First-principles data

A Ga atom (bonded to 4 O; 3.28 Å from the defect) at an O vacancy (charge +2; the missing O was bonded to 2 Ga and 1 Zn; nearest metals Ga at 2.1 Å, Ga at 2.5 Å, Zn at 2.6 Å, Ga at 2.9 Å and Ga at 3.3 Å) in amorphous gallium-zinc oxide (5:1 Ga:Zn) was studied in HSE06 on r²SCAN geometries (remark: such values missed their lab check; a learned potential made the glass; includes a lasting rearrangement of the glass), where its quadrupole interaction constant C_Q of the ⁷¹Ga nucleus equals 18.9 MHz.

Migration of the Ar interstitial in Pd (palladium) (Fm-3m) (resting state Ar_Pd plus kicked-out Pd, rate-limiting saddle of three-dimensional migration, CN = 6 Pd, off-lattice host Pd) was studied in r²SCAN (remark: run without spin, though r2SCAN would give the crystal moments), where its minimum Ar-Pd distance equals 2.23 Å, its distance from Ar to the nearest ideal Pd lattice site (vacant) equals 1.42 Å and its Ar jump distance equals 1.38 Å.

Cleavage fracture on a (111) plane decorated with As_Ir substitutional defects in Ir (iridium) (Fm-3m) (As areal density 3.91 nm⁻², i.e. 1 per 4 in-plane primitive cells, uncharged cell, interlayer spacing 2.22 Å at the cut) was studied in r²SCAN (remark: not checked against measurements), where its change in work of separation per As solute atom vs. the undoped crystal, without surface relaxation equals -1.48 eV, its maximum traction under rigid separation equals 33.5 GPa and its relative change in maximum cleavage stress compared with the pristine crystal equals -21.2 %.

Si3H8(ads) → SiH3SiHSiH3(ads) + H(ads) on WSi2(112) (tetragonal, Si termination, O precoverage 12.9 nm⁻²) (surface cell area 1.24 nm²) was studied in RPBE//rev-vdW-DF2 (remark: the surface itself rearranges; may include a further rebuilding of the surface; it binds differently on the clean surface), where its change in transition-state energy from the clean surface, with both energies relative to the gas equals 1.16 eV.

The band of the skeletal bend at N bonded to two C, Hf and Zn (mixed with the skeletal bend at Hf bonded to three N and O; Zn-N stretch of N bonded to two C, Hf and Zn; one mode per cell) at the reacting site after the step Zn-O-H* + Hf(NMe2)4 → Zn-O-Hf(NMe2)3* + HNMe2 (earlier: ZnMe2 binds at O-H and loses Me as CH4, then H2O replaces the grafted group's Me with OH, releasing CH4) on Q³ α-cristobalite SiO2(101) surface (4.9 SiOH nm⁻²) (cell area 1.6 nm²) was studied in rev-vdW-DF2 (remark: such values missed their lab check in r2SCAN+rVV10; the product may have lower forms), where its harmonic frequency equals 370 cm^-1.

Within r²SCAN+rVV10, BCl3 on AlN(0001) with 75% of top Al sites capped by OH and 25% by H2O (undissociated, 1.00 molecules/nm²) (remark: the slab has an unscreened polarization field; the surface is metastable, as it has a lower form; a bond of the surface opens) is found to have a substrate deformation energy E_def,sub of 2.76 eV, a molecular deformation energy on adsorption of 2.79 eV, an interaction energy between the distorted adsorbate and distorted surface of -7.47 eV, an E_ads,nl (nonlocal dispersion part of the adsorption energy) of -0.36 eV, a ΔE_ZPE on adsorption of 0.04 eV and a highest adsorbate harmonic frequency of 1264 cm^-1.

Within GGA-PBEsol, CoSi in amorphous form (melt-quenched, collinear ferromagnetic initialisation) (remark: a learned potential made the glass) is found to have a typical nearest-neighbour Co–Co separation of 2.53 Å, a typical nearest-neighbour distance from Co to Si of 2.23 Å and a typical nearest-neighbour Si–Si separation of 2.51 Å.

H_i–Sc_Mg in rock-salt magnesium oxide (charge +1, spin 1/2, about C3v symmetry, nucleus: H with 4 O at 1.74 to 1.98 Å, 3 Mg at 1.88 Å and 1 Sc at 1.93 Å, part of the defect and with the most spin) was studied in r²SCAN on HSE06 geometries (remark: this charge is never the stable one), where its ¹H isotropic hyperfine coupling constant equals 1063 MHz, its ¹H anisotropic hyperfine constant b (A∥ = a + 2b) equals 2.60 MHz and its atomic spin population (Voronoi partitioning) equals 0.441 electrons.

gaseous MoCp2Cl (name: chlorobis(cyclopentadienyl)molybdenum) was studied in G0W0@ωB97X-D3(BJ)//ωB97X-D3(BJ) (remark: not checked against measurements), where its vertical ionization energy from occupied level 19 (counted from the HOMO, degenerate levels as one) equals 22.7 eV, its vertical ionization energy from occupied level 20 (counted from the HOMO, degenerate levels as one) equals 22.7 eV, its vertical ionization energy from occupied level 21 (counted from the HOMO, degenerate levels as one) equals 22.9 eV and its vertical ionization energy from occupied level 22 (counted from the HOMO, degenerate levels as one) equals 27.2 eV.

the reaction of the SiO2 model cluster Si(OSiH3)3-OSiH3 with HF2⁻ and NH4⁺ in water that breaks the Si–O bond (microsolvated by 3 additional H2O, c(preassociated etchant) = 1 mol/L, associative path) was studied in ωB97M-V/SMD//B3LYP-D4 (remark: this method missed its lab check), where its Gibbs free energy of association of the separated reactants into the reactant complex at 25 °C equals 35.6 kJ/mol, its relative Gibbs energy of TS1 (Si-F formation, 25 °C, separated reactants taken as zero) equals 55.4 kJ/mol, its ΔG(separated reactants → intermediate adduct) at 25 °C equals 40.3 kJ/mol, its ΔG(TS2, Si–O cleavage + 2 H transfers) vs. separated reactants at 25 °C equals 60.5 kJ/mol and its product-complex free energy at 25 °C, referenced to the free reactants equals 14.3 kJ/mol.

Within rev-vdW-DF2, the decomposition of SiH3Cl* to SiH2Cl* + H* over silicon-terminated TaSi2(10-12) with preadsorbed bromine (7.9 atoms/nm²) (surface cell area 1.53 nm²) (remark: not checked against measurements; the surface itself rearranges; an adsorbed state may be short-lived; the layer rearranges into a higher form than its reference, and a lower one may exist; the layer has a lower arrangement that the search missed; may include a further rebuilding of the surface) is found to have a ΔE_rxn (species adsorbed separately) of 0.21 eV.

A neutral S atom on N's site in H-terminated GaN(000-1) (three-quarters of the surface atoms H-terminated, A = 1.05 nm² per cell) was studied in HSE06-D3(BJ)//r²SCAN+rVV10 (remark: r2SCAN+rVV10 missed its lab check; includes a rearrangement of the surface; its electronic state is in doubt; other bonds change too; the polar slab has an unscreened field), where its E_seg from atomic layer 5 to a covered surface-layer site (negative if favourable) equals -1.60 eV.

O at an interstitial site in amorphous In-Ga-Zn oxide (In:Ga:Zn = 4:2:3 at. ratio) (at a site where it rests at charge 0 as a peroxide ion, with O bonded to In at 2.14 Å, In at 2.25 Å, In at 2.34 Å, and O bonded to In at 2.15 Å, Fermi level at the conduction band minimum, against ½O2) was studied in HISS (remark: a learned potential made the glass; not checked against measurements, and a related check on crystals missed; a single hole may be bound too weakly; one site in one model), where its formation energy at charge -1 equals 0.22 eV.

a cluster of 4 indium atoms on a (0001)-oriented 4H-SiC substrate passivated with one H per uppermost Si atom (not reacted with the substrate) was studied in HSE06+D3(BJ)//r²SCAN+rVV10 (remark: the same calculation in r2SCAN+rVV10 missed its lab check; a larger cell may hold a lower, longer shape), where its energy of the heaped or upright form relative to the flat-lying form equals 0.72 eV.

Within HSE06-D3(BJ)//r²SCAN+rVV10, the ligand transfer F* + BCl3 → Cl* + BFCl2, which hands Cl to a top Sn atom (originally bonded to 6 F; already with 1 Cl in place of as many F) on SnF4(001) (1.65 nm² cell) (remark: r2SCAN+rVV10 missed its lab check on barriers) is found to have an E(TS) − E(adsorbed state) of 0.92 eV, a transition state energy with respect to the separated reactants of 0.63 eV and a reverse activation energy from the adsorbed products of 0.12 eV.

An H atom (of a hydroxyl; nearest O at 0.990 and 1.65 Å; its O has Ga at 1.89 Å (which has 4 O), Zn at 2.09 Å (4 O), Zn at 2.45 Å (5 O)) at interstitial H (charge -1; as a hydroxyl; nearest metals Ga at 2.2 Å, Ga at 2.2 Å, Zn at 2.4 Å, Ga at 2.9 Å and Ga at 3.1 Å) in amorphous gallium-zinc oxide (2:1 Ga:Zn) was studied in r²SCAN (remark: such values missed their lab check, which had only other elements; a learned potential made the glass; metals trap two of the electrons), where its ²H QCC (C_Q) equals 0.209 MHz and its electric-field-gradient (EFG) asymmetry η equals 0.13.

Within RPBE//r²SCAN+rVV10, the etch step Cl2(g) → Cl (on a further Ge) + Cl (on a further Ge), with the surface's Ge-Ge and Ge-Ge parted, and Ge-F formed (the first reaction of Cl2 near the Ge-Ge back bond of (*Ge)GeF3; once the site has reacted with 2 F2) on Ge(111) with one F bonded to every outermost Ge atom (1.25 nm² surface cell) (remark: r2SCAN+rVV10 missed its lab check on barriers; an adsorbed atom starts beneath the surface; another bond may react more easily) is found to have an E(TS) − E(adsorbed state) of 0.85 eV, a transition state energy with respect to the separated reactants of 1.43 eV and an overall activation energy, taken as the largest climb from any state to a later one of 1.43 eV.

An In atom (bonded to 4 O; to 5 O without the defect; 2.28 Å from the defect) at an O vacancy (charge 0; the missing O was bonded to 2 In and 2 Zn; nearest metals Zn at 1.5 Å, In at 1.9 Å, In at 2.3 Å, Zn at 2.3 Å and Zn at 3.5 Å) in a-InGaZnO (In:Ga:Zn = 3:1:1) was studied in r²SCAN (remark: not checked against measurements; a learned potential made the glass; it may ionize in a larger cell; with the core hole its sign may differ), where its initial-state contribution to the In 1s binding energy shift from the average over In atoms in the defect-free film equals 0.49 eV and its defect-induced initial-state shift in the In 1s binding energy of the same atom equals 0.33 eV.

antipolar o-HfO2 (Pbca) with 12.5% La cation substitution compensated by 3.12% vacancies on the O sublattice (epitaxial constraint: polar phase (001), biaxial strain -2%, orientation of lowest energy for this phase, 1 SQS, Hf28La4O62) was studied in r²SCAN+rVV10, where its effective coordination number of lanthanum equals 6.9, its mean bond distance of La to its bonded neighbours equals 2.416 Å, its effective coordination number of hafnium equals 6.5, its mean bond distance of Hf to its bonded neighbours equals 2.125 Å, its effective coordination number of oxygen equals 3.2 and its mean bond distance of O to its bonded neighbours equals 2.136 Å.

Within r²SCAN, an In atom (bonded to 5 O and 1 H; to 6 O without the defect; 2.04 Å from the defect) at an O vacancy holding two H (charge +2; as one H on metal and a hydroxyl; the missing O was bonded to 3 In; nearest metals In at 2.2 Å, In at 2.3 Å, In at 2.4 Å, In at 3.2 Å and In at 3.2 Å) in amorphous-phase In2O3 (remark: such values missed their lab check, which had only other elements; a learned potential made the glass; the sign means little, as η is near 1) is found to have a C_Q(¹¹⁵In) of 131 MHz and an electric-field-gradient (EFG) asymmetry η of 0.90.

Within GGA-PBEsol, Au impurity at the Sigma 3 (111) symmetric tilt boundary about [1-10] in bcc Mo (solute concentration at the boundary of 1 atom/0.69 nm²) (remark: only its sign in r2SCAN was checked against measurements) is found to have a Rice-Wang ΔW_sep per solute, no solute migration to a better surface site after cleavage (< 0 embrittling) of -0.46 eV.

Ge_Zr–Ge_Zr in monoclinic zirconia (minimum-energy configuration at every charge state) was studied in r²SCAN (remark: the supercell may bias an open shell's anisotropy; not checked against measurements), where its lowest diagonal component of the elastic dipole tensor in its principal axes, for charge state +1 and a Fermi level at the valence band edge (positive if it swells the crystal) equals -27.3 eV, its elastic dipole P_mid (intermediate eigenvalue, positive for outward expansion of the crystal), charge +1, E_F = VBM equals -12.9 eV and its maximum eigenvalue of the elastic dipole tensor P_ij for q = +1 and E_F = E_VBM (positive = expansive) equals 4.1 eV.

Within r²SCAN+rVV10//rev-vdW-DF2, SiH2I2(ads) → SiHI2(ads) + H(ads) on Si-terminated CoSi2(111), PF3-precovered at 1.8 nm⁻² (surface cell area 1.12 nm²) (remark: the same calculation in rev-vdW-DF2 missed its lab check on clean surfaces' barriers) is found to have an E_a from the adsorbed reactant of 0.46 eV and a reverse barrier referenced to the products adsorbed separately of 1.78 eV.

Within HSE06, Tc_C in cubic diamond (carbon) (charge 0, spin 1/2, about D2d symmetry, nucleus: C with 4 C at 1.51 to 1.56 Å, 2.57 Å from the atom with the most spin, mean of 4 alike) is found to have an isotropic HFCC for ¹³C of 37.9 MHz, an anisotropic ¹³C HFC A_aniso (A∥ = A_iso + 2A_aniso) of 2.94 MHz, an atomic spin population (Voronoi partitioning) of 0.023 electrons, a local s-channel spin population (PAW-sphere projection) of 0.005 electrons and a local p-channel spin population (PAW-sphere projection) of 0.013 electrons.